First-principles data

gas-phase dissociative electron attachment e⁻ + MoO(OEt) → Mo(OEt)⁻ + O; r2SCAN-D4//ωB97X-D3(BJ) (remark: not checked against measurements); reaction threshold energy from thermochemistry at 0 K 6.31 eV
gas-phase reaction Al(iPr)3 → AlH(iPr)2 + propene; transition-state theory on ωB97M(2)//PBE0-D3(BJ) (remark: not checked against measurements); log10 of the HPL rate constant k∞ in s⁻¹ at 200 °C -1.4; log10 of the HPL rate constant k∞ in s⁻¹ at 300 °C 1.1; log10 of the HPL rate constant k∞ in s⁻¹ at 400 °C 2.8
gaseous Si(NiPr2), name: (diisopropylamido)silicon; ωB97M-V//ωB97X-D3(BJ); multiplicity of the electronic ground state 2
amorphous InGaZnO4 of low density (4.75 g/cm³), O atom (bonded to 2 In and 1 Zn at 1.90 to 2.11 Å), defect-free, quenched sample 1; r2SCAN with semicore states (remark: such values missed their lab check; a learned potential made the glass); C_Q(¹⁷O) 5.36 MHz